First-principles data

gaseous Se(NEt2), name: (diethylamido)selenium by ωB97M-V//ωB97X-D3(BJ) (remark: not checked against measurements) => adiabatic ionization energy 7.52 eV
gaseous SbCl(NEt2), name: chloro(diethylamido)antimony by ωB97M-V//ωB97X-D3(BJ) (remark: not checked against measurements) => adiabatic ionization energy 6.70 eV
gaseous Cr(CO)4(OH2), name: aquatetracarbonylchromium by B2GP-PLYP-D3(BJ)//ωB97X-D3(BJ) (remark: not checked against measurements; the double hybrid and the other functionals disagree; a ground state's spin is unsure; spin-contaminated; this method's vertical and adiabatic electronic energies are in an impossible order, so at least one is poor) => adiabatic ionization energy 8.43 eV
gaseous NbF4(OMe2), name: (dimethyl ether)tetrafluoroniobium by ωB97M-V//ωB97X-D3(BJ) (remark: not checked against measurements) => adiabatic ionization energy 7.07 eV
gaseous Y(NMe2)2, name: bis(dimethylamido)yttrium by ωB97M-V//ωB97X-D3(BJ) (remark: not checked against measurements) => adiabatic ionization energy 5.11 eV
gaseous WOCl3(thf), name: trichlorooxo(tetrahydrofuran)tungsten by ωB97M-V//ωB97X-D3(BJ) (remark: not checked against measurements) => adiabatic ionization energy 7.61 eV